r2SCAN predicts that LuMoO4 (No. 13) (remark: without LO-TO splitting) has a highest phonon wavenumber at q = 0 (without LO–TO splitting) of 809 cm⁻¹.
HSE06 gives thortveitite-type indium germanate (remark: without LO-TO splitting) a highest phonon wavenumber at q = 0 (without LO–TO splitting) of 1030 cm⁻¹.
r²SCAN+U gives Mg4O5V (No. 87) (remark: without LO-TO splitting) a highest phonon wavenumber at q = 0 (without LO–TO splitting) of 560 cm⁻¹.
r2SCAN predicts that HfO5Sc2 (No. 62) (remark: without LO-TO splitting) has a highest phonon wavenumber at q = 0 (without LO–TO splitting) of 729 cm⁻¹.
HSE06 predicts that Ca2SnO4 (calcium orthostannate) (No. 55) (remark: without LO-TO splitting) has a highest phonon wavenumber at q = 0 (without LO–TO splitting) of 634 cm⁻¹.
r²SCAN0 predicts that Be2F8Rb3Tl (No. 164) (remark: without LO-TO splitting) has a highest phonon wavenumber at q = 0 (without LO–TO splitting) of 912 cm⁻¹.
B3LYP predicts that AlGaP2 (No. 115) (remark: without LO-TO splitting) has a highest phonon wavenumber at q = 0 (without LO–TO splitting) of 427 cm⁻¹.
r²SCANh predicts that monoclinic Li2SnO3 (C2/c) (remark: without LO-TO splitting) has a highest phonon wavenumber at q = 0 (without LO–TO splitting) of 658 cm⁻¹.
r²SCAN+U gives murdochite-type MnNi6O8 (remark: without LO-TO splitting) a highest phonon wavenumber at q = 0 (without LO–TO splitting) of 598 cm⁻¹.
HSEsol predicts that Be4CdTe5 (No. 119) (remark: without LO-TO splitting) has a highest phonon wavenumber at q = 0 (without LO–TO splitting) of 530 cm⁻¹.
r2SCAN predicts that zinc-blende beryllium polonide (remark: without LO-TO splitting) has a highest phonon wavenumber at q = 0 (without LO–TO splitting) of 424 cm⁻¹.
r2SCAN gives CaGe4O9 (No. 5) (remark: without LO-TO splitting) a highest phonon wavenumber at q = 0 (without LO–TO splitting) of 890 cm⁻¹.